Computed values

With r2SCAN+rVV10, we obtain for tricarbonyl(trimethylenemethane)ruthenium adsorbed on a full inhibitor layer of acetone (bound by acetone → C3H5O* + ½ H2; 3.4 per nm²), less one molecule per cell, on bare TiN(100) (1.78 nm² cell) a nearest-neighbor distance from the molecule's O to surface Ti of 2.44 angstrom, an elevation of the precursor's Ru above the highest non-hydrogen atom of the undisturbed layer of 1.2 angstrom and a sum of the Bader net atomic charges over the adsorbed molecule of -0.06 e.